Calculated properties

LuAu3O6 (space group P3121), (0001) surface, slab: large
functional: the study of adsorption in HSE06 (starting from r²SCAN's structures)
E_ads of OH (HSE06): 2.45 eV

ordered CoSe0.375S1.625 (space group P1)
functional: DFT-r2SCAN
largest site-resolved magnetic moment: 1.16 μ_B
saturation magnetisation μ_0M_s: 0.27 T
magnitude of the spin polarization at the Fermi level: 100 %
energy advantage of parallel spin alignment over the best alternative arrangement: 21 meV per magnetic atom

NaCa3MnMo3O16 (space group P-4), (001) surface
functional: HSE06, as a correction to r²SCAN+rVV10
remark: from the mean of two faces 0.4 eV apart
IP (HSE06): 8.24 eV
E_vac − E_CBM (HSE06, most stable face): 5.98 eV

CaSc4Al6O16 (space group C2/m)
functional: DD-r²SCANH
calculated electronic band gap: 7.62 eV

Li2TiSnO2(AsO4)2 (space group P2_1/m)
functional: r²SCAN+rVV10
total magnetic moment per atom: 0.00 μ_B/atom

AgInSe2 (space group R-3m), V_In^{×}
functional: r²SCAN+rVV10
net moment change per monovacancy (ΔM_vac): 0.00 μ_B

Li2MgSnSe4 (space group P2_1), (101) surface plane
functional: r²SCAN+rVV10
surface energy σ: 0.39 J m⁻²

Zr5N6 (space group Cmcm)
functional: DFT-r2SCAN
shear elastic modulus: 112 GPa
Young modulus: 289 GPa

ordered ZnSn0.5Ge0.5P2 (space group I-4)
functional: DFT-r2SCAN
incompressibility: 79 GPa

LaWB4 (space group Pbam)
functional: r²SCAN+rVV10
incompressibility: 206 GPa

A-type Y2O3 (space group P-3m1)
functional: DFT-r2SCAN
mass per unit volume: 5.55 g/cm3
energy above the convex hull of competing phases: 55 meV/atom
observed: Y2O3 (Ia-3): density 5.01 g/cm³ (theoretical density)

PdBi (space group P6_3/mmc), (10-11) surface plane
functional: r²SCAN+rVV10
surface energy σ: 1.00 J m⁻²

Ba4RuO6 (space group I4/mmm)
functional: DFT-r2SCAN
formation energy from the elements: -2.47 eV per atom

CaYMg17 (space group R3m)
functional: DFT-r2SCAN
mass per unit volume: 1.94 g/cm3
energy above the convex hull of competing phases: 14 meV/atom
crystal binding energy relative to isolated atoms: 1.89 eV per atom
electronic DOS g(E_F): 0.42 per eV per atom

anatase TiO2, (100) surface plane, on: cation
functional: r²SCAN+U
energy of adsorption of H2O at a metal or metalloid ion site: -0.72 eV
energy of adsorption of NH3 at a metal or metalloid ion site: -0.91 eV
cation-site adsorption energy of H2O relative to that of NH3: 0.19 eV

Hf3C2P2 (space group P-3m1), (0001) surface plane
functional: DFT-r2SCAN
electron work function: 5.03 eV

La9O9(O3)(O2)4 (space group C2/m)
functional: DFT-r2SCAN
mass per unit volume: 5.81 g/cm3
energy above the convex hull of competing phases: 29 meV/atom
crystal binding energy relative to isolated atoms: 6.08 eV per atom

Ta2Co2AlGe (space group P-4m2), (112) surface plane
functional: DFT-r2SCAN
surface energy σ: 2.45 J m⁻²

Li3Ga5N6 (space group Cm)
functional: DFT-HSE06
cell volume per atom: 10.5 Å³/atom

Ce2Ta2C3 (space group C2/m), (001) surface plane
functional: DFT-PBEsol
electron work function: 2.28 eV

Ta4BeSi3As4 (space group P-42m)
functional: r²SCAN, Reuss's bound at 300 K
Reuss bulk modulus K_R at room temperature (r2SCAN): 161.7 GPa

CsGa4O(OH)3F8 (space group P1), (001) surface plane
functional: DFT-r2SCAN
surface energy σ: 0.65 J m⁻²

Rb2ZnH4 (space group Pnma)
functional: DFT-r2SCAN
total magnetic moment per atom: 0.00 μ_B/atom

ZrAl2Ge (space group I4/mmm), compare: mixture
functional: DFT (LDA)
V_0 (LDA): 16.66 Å³/atom
formation energy in the local density approximation: -0.511 eV per atom